According to HSE06 hybrid DFT, an O vacancy with added H near the interface of amorphous HfO2 on amorphous InGa3Zn2O8 (1.4 Å into the amorphous InGa3Zn2O8 from interface 1) (remark: one site in one model; one charge is only metastable; the passivant doesn't stay bonded at the defect; includes a wider rearrangement of the stack; its depth differs with its charge; this method missed its lab check) has a transition level above valence band of amorphous InGa3Zn2O8 (+3/+2) of 4.12 eV.
At the r2SCAN meta-GGA level, interstitial O near the interface of amorphous Al2O3 on amorphous InGa3Zn2O8 (1.6 Å into the amorphous InGa3Zn2O8 from interface 2, bonded to 1 O at charge +2, bonded to 2 Ga + 1 Zn at charge -2) (remark: one site in one model; the glass itself may hold the carrier; the same calculation in HSE06 missed its lab check) shows a transition level above valence band of amorphous InGa3Zn2O8 (+1/0) of 0.63 eV.